Compound & Symmetry & System & Theory & Remark & eQV_zz/h (⁶⁷Zn) [MHz] & Voronoi spin population of the atom [electrons] \\
\hline
InGaZnO4 & P2/m & Ga on Zn's site next to interstitial O, Ga and Zn ordered in rows, charge 0, spin 1/2, about C1 symmetry, nucleus: Zn with 6 O at 2.00 to 2.29 Å, 2.29 Å from the atom with the most spin & r2SCAN on HSE06 geometries & this charge is never the stable one & -9.58 & 0.020 \\